We ran LAK on a neutral Ge-site vacancy in GeSi2C2Sn in P3m1, trigonal (relative to the pure elements, supercell of 24 atoms) (remark: doubtful: it includes the strain energy of another functional's geometry) and found that its formation energy is 0.23 eV.

We ran SevenNet-0 (machine-learned potential) on a neutral C-site vacancy in alpha-cristobalite-like CO2 (24-atom cell, O-rich growth conditions) and found that its formation energy is 4.37 eV.

We ran DFT-LDA on a neutral Ti-site vacancy (next to 6 Al, 4 Ga and 2 Ti) in TiGaAl in I4_1md, tetragonal (relative to the pure elements, supercell of 24 atoms) (remark: doubtful: it includes the strain energy of another functional's geometry) and found that its formation energy is 2.08 eV.

We ran LAK on a neutral Lu-site vacancy in LuH2 in I4/mmm, tetragonal (H-rich chemical potentials, 24 atoms per supercell, biaxial ε∥ = -2% in (001)) (remark: doubtful: it includes the strain energy of another functional's geometry) and found that its formation energy is 0.82 eV.

We ran vdW-DF-C09 on a neutral Cu vacancy in IrCu in P-6m2 (36-atom cell, Ir-rich) (remark: doubtful: it includes the strain energy of another functional's geometry) and found that its formation energy is 2.22 eV.

When a neutral Co antisite on the Ni site in CoNiSi4 in R-3m, rhombohedral (relative to the pure elements, supercell of 48 atoms) is calculated with SevenNet-l3i5 (machine-learned potential), the formation energy is -0.45 eV.

We ran vdW-DF-C09 on a neutral Se vacancy (site 1 of 3) in Zn6S2Se3Te in P3m1 (36-atom cell, from the pure elements) (remark: doubtful: it includes the strain energy of another functional's geometry) and found that its formation energy is 3.40 eV.

We ran GGA-PBE on a neutral N self-interstitial in α-Si3N4 in P31c, trigonal (28-atom cell, Si-rich growth conditions) and found that its formation energy is 6.99 eV.

We ran DFT-LDA on a neutral Ga vacancy in a sheet of GaSe (64-atom cell, Ga-rich) (remark: doubtful: it includes the strain energy of another functional's geometry) and found that its formation energy is 2.72 eV.

When a neutral Al vacancy (site 4 of 4) in Al4BAs5 in Cm (30-atom cell, from the pure elements) is calculated with r²SCAN, the formation energy is 4.16 eV.

We ran GGA-PBEsol on a neutral Rh vacancy in Rh2O3 in R-3c (40-atom cell, Rh-rich) (remark: doubtful) and found that its formation energy is 1.00 eV.

When a neutral Ti-site vacancy in Ti3Co3Ge2Si in P3, trigonal (relative to the pure elements, supercell of 27 atoms) is calculated with MACE-MPA-0 (machine-learned potential), the formation energy is 2.68 eV.

When a neutral Zr antisite on the Se site in ZrTaSe2Te2 in P2/m, monoclinic (relative to the pure elements, supercell of 24 atoms) is calculated with PET-MAD-S 1.6 (machine-learned potential), the formation energy is 2.50 eV.

When a neutral Ag interstitial in rock-salt AgCl in Fm-3m (32-atom cell, Ag-rich) is calculated with GGA-PBE, the formation energy is 1.65 eV.

We ran r²SCAN+D3(BJ) on a neutral Cu interstitial in TeSe in P2 (24-atom cell, Se-rich) and found that its formation energy is 0.73 eV.

We ran GGA-PBEsol on a neutral Zr antisite on the Hf site in HfZrCO in R3m, rhombohedral (relative to the pure elements, supercell of 28 atoms) and found that its formation energy is -0.14 eV.

When a neutral S-site vacancy (site 2 of 4) in NbSSe in P3m1, trigonal (relative to the pure elements, supercell of 36 atoms) is calculated with PBE+D3(BJ), the formation energy is 3.06 eV.

We ran GGA-PBEsol on a neutral Cu-on-Cr antisite in CuCrS2 in R3m (28-atom cell, from the pure elements) and found that its formation energy is 1.34 eV.

When a neutral Ag self-interstitial in Ag2CO3 in P2_1/m, monoclinic (relative to the pure elements, supercell of 36 atoms) is calculated with DFT-LDA (remark: doubtful: it includes the strain energy of another functional's geometry), the formation energy is 2.12 eV.

We ran GGA-PBEsol on a neutral O-site vacancy (site 5 of 6) in ordered Ti0.75Zr0.25O2 in Pmm2, orthorhombic (relative to the pure elements, supercell of 48 atoms) and found that its formation energy is 5.62 eV.

We ran r²SCAN on a neutral N interstitial defect in Mg4InSb in R-3m, rhombohedral (relative to the pure elements, supercell of 24 atoms) (remark: doubtful: it includes the strain energy of another functional's geometry) and found that its formation energy is -0.31 eV.

When a neutral Li interstitial in WMoSe3Te in P3m1 (24-atom cell, from the pure elements) is calculated with GGA-PBE (remark: doubtful: it includes the strain energy of another functional's geometry), the formation energy is 0.34 eV.

We ran PET-OMat-S (machine-learned potential) on a neutral In-site vacancy in InAlB2P4 in R3m, rhombohedral (relative to the pure elements, supercell of 32 atoms) and found that its formation energy is -0.56 eV.

We ran DFT-LDA on a neutral C antisite on the Si site in ZrSiC2 in R3m, rhombohedral (relative to the pure elements, supercell of 28 atoms) (remark: doubtful: it includes the strain energy of another functional's geometry) and found that its formation energy is 5.34 eV.